{"compound": "Hg2Zn4SeTe5", "space_group": "P3m1", "system": "Sb substituting for Zn (site 1 of 4), 1 in 12", "method": "r²SCAN+SOC", "remark": "doubtful", "substitution energy E_sub [eV]": 2.7}
{"compound": "Ti4MoC5", "space_group": "R-3m", "system": "Hf substituting for Ti (site 1 of 2), 1 in 16", "method": "DFT-HSE06", "remark": "doubtful: it includes the strain energy of another functional's geometry", "substitution energy E_sub [eV]": 0.5}
{"compound": "Ba₄BiSe₂", "space_group": "I4₁/amd, tetragonal", "system": "Y_Ba center, 1 in every 16 substituted", "method": "DFT-HSE06", "substitution energy E_sub [eV]": 1.2}
{"compound": "Ti₃Se₅", "space_group": "P1̄, triclinic", "system": "P_Se center (site 3 of 5), 1 in every 20 substituted", "method": "DFT-PBEsol", "substitution energy E_sub [eV]": 0.9}
{"compound": "YRh₅SnP₂", "space_group": "P4/mmm, tetragonal", "system": "Si_Sn center, 1 in every 4 substituted", "method": "DFT-r2SCAN", "substitution energy E_sub [eV]": 0.4}
{"compound": "SnSb₃", "space_group": "Pmm2, orthorhombic", "system": "Bi_Sb center (next to 2 Sb and 4 Sn), 1 in every 24 substituted", "method": "SCAN+rVV10", "remark": "doubtful: it includes the strain energy of another functional's geometry", "substitution energy E_sub [eV]": 0.5}
{"compound": "Li7TaO6", "space_group": "R3", "system": "S substituting for O (6-fold site), 1 in 24", "method": "MACE-MPA-0 (machine-learned potential)", "substitution energy E_sub [eV]": 3.8}
{"compound": "Ta₅Si₃ (pentatantalum trisilicide)", "space_group": "Fmmm, orthorhombic", "system": "Pb_Ta center (11-fold site), 1 in every 20 substituted", "method": "r²SCAN+rVV10+SOC", "remark": "doubtful: it includes the strain energy of another functional's geometry", "substitution energy E_sub [eV]": 4.9}
{"compound": "TaCr₂", "space_group": "Fd3̄m, cubic", "system": "Mo_Cr center, 1 in every 16 substituted", "method": "MACE-MPA-0 (machine-learned potential)", "substitution energy E_sub [eV]": 0.3}
{"compound": "antiperovskite Y₃SnC", "system": "Cd_Sn center, 1 in every 8 substituted", "method": "DFT-r2SCAN", "substitution energy E_sub [eV]": 1.0}
{"compound": "A15 Nb₃Ir", "system": "Hf_Ir center, 1 in every 8 substituted", "method": "PET-OMAD-S (machine-learned potential)", "substitution energy E_sub [eV]": 2.2}
{"compound": "La₈PtAs₃Te₄", "space_group": "R3̄m, rhombohedral", "system": "Se_Te center (site 1 of 2), 1 in every 8 substituted", "method": "r²SCAN+SOC", "remark": "doubtful: it includes the strain energy of another functional's geometry", "substitution energy E_sub [eV]": -0.5}
{"compound": "Ta₂VO₆", "space_group": "P4₂/mnm, tetragonal", "system": "Ge_O center (site 1 of 2), 1 in every 24 substituted", "method": "DFT-HSE06", "remark": "not the ground state; doubtful: it includes the strain energy of another functional's geometry", "substitution energy E_sub [eV]": 9.5}
{"compound": "LaCuO₃", "space_group": "Imma, orthorhombic", "system": "Zn_Cu center, 1 in every 8 substituted", "method": "r²SCAN+rVV10", "substitution energy E_sub [eV]": -1.2}
{"compound": "Y₂CrMoCSi₂", "space_group": "Cm, monoclinic", "system": "Cr-site vanadium, 1 in every 4 substituted", "method": "DFT-PBEsol", "substitution energy E_sub [eV]": -0.3}
{"compound": "Ga₇As₂Sb₅", "space_group": "Cm, monoclinic", "system": "Sn_Sb center (site 5 of 5), 1 in every 15 substituted", "method": "DFT-PBEsol", "substitution energy E_sub [eV]": 0.6}